In the lab, CaH2O2 (P-3m1) shows a = 3.584, c = 4.896 Å (CdI2 type) and a density of 2.23 g/cm³ (portlandite, given as specific gravity). We ran r2SCAN+D3(BJ) on CaH2O2 (space group P-3m1) and found that its lattice parameter a is 3.572 Å, its lattice parameter c is 4.747 Å, its crystallographic density D<sub>x</sub> is 2.346 g cm⁻³, its average distance from each atom to its closest neighbor is 1.245 Å and its mean spacing of neighbouring layers is 4.747 Å.
When ordered Mg<sub>0.5</sub>Zn<sub>0.5</sub>S<sub>0.75</sub>Se<sub>0.25</sub> (space group P3m1) is calculated with revPBE, the computed band-gap energy is 2.14 eV.
When Ge<sub>In</sub> (next to 1 Bi and 3 Sb) in In<sub>3</sub>SbBi<sub>2</sub> (space group P3m1) (8.33% Ge) is calculated with PBEsol, the lattice parameter a is 4.701 Å, the lattice parameter c is 11.46 Å, the mean dopant–neighbour distance over the 4 closest atoms is 2.776 Å and the relative variation of the volume per atom is -0.623 %.
When neutral O<sub>i</sub> in ordered Hf<sub>0.5</sub>Zr<sub>0.5</sub>MoSi (space group Pmc2<sub>1</sub>) (24-atom cell, from the pure elements) is calculated with r2SCAN, the defect formation enthalpy ΔH<sub>f</sub> is -2.67 eV.
When the (1 1 0) face of ordered W<sub>0.8</sub>Mo<sub>0.2</sub> (space group C2/m) (8.5 Å film) is calculated with PBE, the WF is 4.40 eV.
We ran PBE on Al substituting for Zn (site 3 of 3) in MgZn5O6 (space group P-3m1) (6.67% Al) and found that its lattice parameter a is 3.063 Å, its lattice parameter c is 14.97 Å, its mean dopant–neighbour distance over the 6 closest atoms is 1.972 Å and its relative variation of the volume per atom is 0.733 %.
We ran PBE+D3(BJ) on a two-dimensional crystal of NbWSe<sub>4</sub> (space group C2/m) (2 layers) and found that its density of electronic states g(E) within roughly 0.2 eV on either side of the Fermi level is 0.548 states/eV per atom.
We ran RPBE on SrAg2Hg (space group Cmcm) and found that its density of electronic states g(E) within roughly 0.2 eV on either side of the Fermi level is 0.409 states/eV per atom.
We ran r2SCAN on P substituting for Ge (site 1 of 3) in Si6Ge5C (space group Cm) (20% P) and found that its computed widest DOS gap near the Fermi level E<sub>F</sub> is 0.470 eV and its computed E<sub>LUMO</sub> − E<sub>HOMO</sub> is 0.000 eV.
When neutral Bi<sub>Ga</sub> (next to 3 Bi and 1 P) in InGa<sub>2</sub>P<sub>2</sub>Bi (space group P3m1) (24-atom cell, from the pure elements) is calculated with PBEsol, the defect formation enthalpy ΔH<sub>f</sub> is 1.13 eV.
When ordered Ga<sub>0.4</sub>Al<sub>0.6</sub>Sb (space group C2) is calculated with r2SCAN, the lattice parameter a is 13.77 Å, the b is 6.164 Å and the lattice parameter c is 9.734 Å.
We ran PBE on AuAg (space group R-3m) and found that its lattice parameter a is 2.914 Å, its lattice parameter c is 29.12 Å, its crystallographic density D<sub>x</sub> is 14.18 g cm⁻³, its average distance from each atom to its closest neighbor is 2.914 Å and its shortest interatomic distance is 2.914 Å.